amorphous Al-Si-Ba-O-N (cation ratio Al:Si:Ba = 74:18:8, N/(N+O) = 0.34) by r²SCAN+rVV10 (remark: a learned potential made the glass) -> high-frequency dielectric constant 3.22, static dielectric constant ε_0 9.44
amorphous Si-B-O-N (cation ratio Si:B = 70:30, N/(N+O) = 0.31) by r²SCAN+rVV10 (remark: a learned potential made the glass) -> high-frequency dielectric constant 2.62, static dielectric constant ε_0 4.72
amorphous LaNbTaOx (La:Nb:Ta = 50:37:13) by r²SCAN+rVV10 (remark: a learned potential made the glass) -> high-frequency dielectric constant 4.34, static dielectric constant ε_0 23.7
amorphous GeLaTeOx (Ge:La:Te = 72:5:23) by r²SCAN+rVV10 (remark: a learned potential made the glass) -> high-frequency dielectric constant 3.33, static dielectric constant ε_0 9.84
amorphous Ge–Sb–Te–Se (8 at.% Ge, 29 at.% Sb, 10 at.% Te and 53 at.% Se) by r²SCAN+rVV10 (remark: a learned potential made the glass) -> high-frequency dielectric constant 10.4, static dielectric constant ε_0 25.3
amorphous Hf57La43 oxide by r²SCAN+rVV10 (remark: a learned potential made the glass) -> high-frequency dielectric constant 4.31, static dielectric constant ε_0 25.3
amorphous ZrLaSiTiOx (Zr:La:Si:Ti = 36:26:26:12) by r²SCAN+rVV10 (remark: a learned potential made the glass) -> high-frequency dielectric constant 3.94, static dielectric constant ε_0 18.3
amorphous P12Se88 by r²SCAN+rVV10 (remark: a learned potential made the glass) -> high-frequency dielectric constant 7.60, static dielectric constant ε_0 10.2
amorphous ZnInGeSiOx (Zn:In:Ge:Si = 65:14:13:8) by r²SCAN+rVV10 (remark: a learned potential made the glass) -> high-frequency dielectric constant 3.84, static dielectric constant ε_0 11.6
amorphous ZrTiPbOx (Zr:Ti:Pb = 50:30:20) by r²SCAN+rVV10 (remark: a learned potential made the glass) -> high-frequency dielectric constant 4.84, static dielectric constant ε_0 26.0
amorphous Si77Mg23 oxynitride with 68% N by r²SCAN+rVV10 (remark: a learned potential made the glass) -> high-frequency dielectric constant 3.55, static dielectric constant ε_0 8.67
amorphous Si₀.₀₉₁B₀.₉₀₉:H (34 at.% H, ρ = 1.976 g/cm³) by r²SCAN+rVV10 (remark: a learned potential made the glass) -> high-frequency dielectric constant 7.97, static dielectric constant ε_0 10.9
amorphous Al67Hf17La16 oxide by r²SCAN+rVV10 (remark: a learned potential made the glass) -> high-frequency dielectric constant 3.32, static dielectric constant ε_0 13.5
amorphous Si-La-Al-O-N (cation ratio Si:La:Al = 76:18:6, N/(N+O) = 0.59) by r²SCAN+rVV10 (remark: a learned potential made the glass) -> high-frequency dielectric constant 3.75, static dielectric constant ε_0 11.6
amorphous TiNbOx (Ti:Nb = 70:30) by r²SCAN+rVV10 (remark: a learned potential made the glass) -> high-frequency dielectric constant 5.15, static dielectric constant ε_0 27.3
amorphous InZnWGaOx (In:Zn:W:Ga = 47:27:16:10) by r²SCAN+rVV10 (remark: a learned potential made the glass) -> high-frequency dielectric constant 4.27, static dielectric constant ε_0 17.0
amorphous silicon lithium oxide (Li/(Si+Li) = 0.21) by r²SCAN+rVV10 (remark: a learned potential made the glass) -> high-frequency dielectric constant 2.24, static dielectric constant ε_0 4.93
amorphous HfSiSrOx (Hf:Si:Sr = 52:32:16) by r²SCAN+rVV10 (remark: a learned potential made the glass) -> high-frequency dielectric constant 3.30, static dielectric constant ε_0 11.4
amorphous Si89Al11 oxynitride with 35% N by r²SCAN+rVV10 (remark: a learned potential made the glass) -> high-frequency dielectric constant 2.83, static dielectric constant ε_0 5.73
amorphous AlSiNaOx (Al:Si:Na = 55:29:16) by r²SCAN+rVV10 (remark: a learned potential made the glass) -> high-frequency dielectric constant 2.43, static dielectric constant ε_0 6.45
amorphous Si34Se37Te29 by r²SCAN+rVV10 (remark: a learned potential made the glass) -> high-frequency dielectric constant 6.00, static dielectric constant ε_0 7.88
amorphous Si-La-O-N (cation ratio Si:La = 65:35, N/(N+O) = 0.43) by r²SCAN+rVV10 (remark: a learned potential made the glass) -> high-frequency dielectric constant 3.82, static dielectric constant ε_0 15.2
amorphous Ge–As–Se (20 at.% Ge, 45 at.% As and 35 at.% Se) by r²SCAN+rVV10 (remark: a learned potential made the glass) -> high-frequency dielectric constant 10.7, static dielectric constant ε_0 13.7
amorphous AlTiOx (Al:Ti = 61:39) by r²SCAN+rVV10 (remark: a learned potential made the glass) -> high-frequency dielectric constant 3.94, static dielectric constant ε_0 17.1